Calculated properties

formula; case; theory; remark; IR intensity per cell from the dynamic dipole normal to the surface [km/mol]
amorphous SiO2 with 4.1 OH per nm²; "band of the C-C stretch of CH3 bonded to C (mixed with the C-C stretch of CH2 bonded to C and Si; one mode per cell) at the reacting site after the step O-H* + Si(nPr)Cl3 → O-Si(nPr)Cl2* + HCl, 1.5 nm² cell"; r2SCAN+rVV10; "not checked against measurements; one small patch, and a learned potential made the glass; the product may have lower forms"; 0.0